DFT results

Task: estimate the r²SCAN result for Y5Ni2Sb in #140.
Answer: total magnetic moment per atom 0.00 μB/atom